Simulation summary

Task: estimate the RPBE + transition-state theory with r²SCAN vibrations result for orthorhombic Al2Ti in Cmmm (Ti-rich by 0.2 at.%, lattice parameter a smaller than b) (remark: the same calculation in r2SCAN missed its lab check on diffusion in compounds; a lower path may exist).
Answer: -d ln D/d(1/k_BT) at 300 °C, D being the net-transport (not tracer) diffusivity of Ti along b 2.77 eV, log₁₀(D_b / cm² s⁻¹) for net Ti transport at 100 °C (non-tracer) -41.1, log₁₀(D_b / cm² s⁻¹) for net Ti transport at 300 °C (non-tracer) -28.0 and log₁₀(D_b / cm² s⁻¹) for net Ti transport at 400 °C (non-tracer) -24.4

Task: estimate the RPBE + transition-state theory with r²SCAN vibrations result for orthorhombic titanium monosilicide in Pnma (Si-rich by 0.2 at.%) (remark: the same calculation in r2SCAN missed its lab check on diffusion in compounds; leaves out a mechanism that could be faster; a lower path may exist).
Answer: E_a of the net-transport (non-tracer) diffusivity of Ti along a at 300 °C 3.39 eV, base-10 logarithm of the net-transport diffusion coefficient of titanium along [100], as distinct from its tracer value, in cm²/s at 100 °C -49.4, base-10 logarithm of the net-transport diffusion coefficient of titanium along [100], as distinct from its tracer value, in cm²/s at 300 °C -33.5 and base-10 logarithm of the net-transport diffusion coefficient of titanium along [100], as distinct from its tracer value, in cm²/s at 400 °C -29.0

Q: What does r²SCAN + transition-state theory with r²SCAN vibrations give for orthorhombic titanium disilicide in Fddd (no deviation from stoichiometry, a = shortest and c = longest cell edge) (remark: this method missed its lab check on diffusion in compounds; leaves out a mechanism that could be faster; a lower path may exist)?
A: The E_a(Ti, ∥ c, 300 °C) for net transport, non-tracer is 4.84 eV, the log10 of the mass-transport (non-tracer) diffusion coefficient of Ti along the c axis in cm²/s at 100 °C is -64.2, the log10 of the mass-transport (non-tracer) diffusion coefficient of Ti along the c axis in cm²/s at 300 °C is -41.5, the log10 of the mass-transport (non-tracer) diffusion coefficient of Ti along the c axis in cm²/s at 400 °C is -35.2, the pre-exponential factor of the net-transport (non-tracer) diffusion coefficient of Ti along the c axis is 10 cm²/s and the V_a of D_Ti parallel to the c-axis (net-transport diffusivity, not tracer) is 0.71 atomic volumes.

Task: estimate the r²SCAN + transition-state theory with r²SCAN vibrations result for Ti5Si3 in P63/mcm (stoichiometric crystal) (remark: this method missed its lab check on diffusion in compounds; a lower path may exist; uses lower magnetic states in which it wasn't relaxed).
Answer: E_a of Ti net-transport diffusivity (not tracer) at 300 °C, ⊥ c 5.46 eV, base-10 logarithm of the in-plane (basal) diffusion coefficient of Ti for net transport rather than tracer motion, in cm²/s, at 100 °C -72.2, base-10 logarithm of the in-plane (basal) diffusion coefficient of Ti for net transport rather than tracer motion, in cm²/s, at 300 °C -46.4, base-10 logarithm of the in-plane (basal) diffusion coefficient of Ti for net transport rather than tracer motion, in cm²/s, at 400 °C -39.3, D_0,⟂c(Ti), net-transport diffusion coefficient, not tracer 40 cm²/s and basal-plane activation volume ΔV* of the net-transport diffusion coefficient of Ti (not the tracer coefficient) 0.23 atomic volumes